Simulation summary

* ordered Sr0.5Ca0.5PtAl3 (No. 38): DFT (LDA) (remark: doubtful: it includes the strain energy of another functional's geometry) energy of mixing from SrPtAl3 and CaPtAl3 in the I4mm structure 2.351 meV/atom